Calculated properties

| Formula | Symmetry | Case | Theory | Remark | Result |
|---|---|---|---|---|---|
| AlSb | F-43m | B on Al's site, neutral | PBEsol (partly with r2SCAN force constants) + T-matrix | not checked against measurements | ν<sub>res</sub> for phonon scattering 2.9 THz |
| amorphous In-Ga-Zn-O (In:Ga:Zn = 3:1:1) | - | O atom (bonded to 4 In; 3.96 Å from the defect) at interstitial H (charge -1; as H on metal; nearest metals In at 1.9 Å, In at 2.1 Å, In at 2.9 Å, In at 3.2 Å and In at 3.7 Å) | LAK on r2SCAN geometries | such values missed their lab check; a learned potential made the glass; usually not the lowest form at this charge; includes a lasting rearrangement of the glass | ¹⁷O quadrupole coupling constant (C_Q) 2.71 MHz |
| α-quartz SiO2 | P3221 | Al on Si's site next to F on O's site, charge +1, spin 1/2, about C1 symmetry, nucleus: O with 1 Si at 1.65 Å and 1 Al at 1.72 Å, with the most spin | DD-PBE0 on HSE06 geometries | HSE06, which gave the structure, may spread the hole too far; the sign means little, as η is near 1 | ¹⁷O quadrupole coupling constant 9.08 MHz |
| gas-phase dissociative ionization e⁻ + SiH2(py) → SiH2⁺ + pyridine + 2 e⁻ | - | py: pyridine | CCSD(T)//ωB97X-D3(BJ) | not checked against measurements | 0 K thermochemical threshold energy 10.39 eV |
| amorphous In-Ga-Zn-O (In:Ga:Zn = 4:2:3) | - | Ga atom (bonded to 4 O; 3.29 Å from the defect) at an O vacancy holding one H (charge +1; as H on metal; the missing O was bonded to 3 In and 1 Zn; nearest metals In at 2.1 Å, In at 2.3 Å, Zn at 2.3 Å, In at 2.4 Å and Zn at 3.2 Å) | LAK on r2SCAN geometries | such values missed their lab check; a learned potential made the glass | quadrupole interaction constant C_Q of the ⁷¹Ga nucleus 16.4 MHz |
| amorphous InGaZnO<sub>4</sub> | - | O atom (neighbours Ga at 1.85 Å (which has 4 O), Ga at 1.85 Å (4 O), In at 2.21 Å (5 O); 3.04 Å from the defect) at an O vacancy (charge +1; the missing O was bonded to 1 In and 3 Zn; nearest metals Zn at 1.9 Å, Zn at 2.1 Å, In at 2.1 Å, Zn at 2.5 Å and Ga at 3.3 Å) | LAK on r2SCAN geometries | not checked against measurements; a learned potential made the glass; it may ionize in a larger cell; this form is never the stable one in HSE06 | Fermi contact coupling A<sub>iso</sub> of ¹⁷O -40.9 MHz; ¹⁷O hyperfine tensor eigenvalue closest to zero -34.3 MHz; principal ¹⁷O hyperfine coupling constant of intermediate magnitude -34.4 MHz; principal value of A(¹⁷O) with the largest magnitude -53.8 MHz |
| Re | P6<sub>3</sub>/mmc, #194 | one hydrogen atom captured by a single vacancy, H next to 3 Re, including the vacancy's formation, H taken from H2 gas | RPBE on rescaled r2SCAN geometries | not checked against measurements | solution energy E<sub>sol</sub> excluding zero-point energy 2.97 eV; impurity solution energy after r2SCAN zero-point correction 3.04 eV |
| Ir | Fm-3m, #225 | Pb replacing Ir at the coherent twin interface with (111) twin plane | DFT-r2SCAN | this method missed its lab check | Δγ per 1% of sites (dilute random solution estimate) -5.2 mJ/m² |